Calculated properties

Cr2F5 (C2/c)
functional: HSE
calculated minimum direct energy gap: 2.58 eV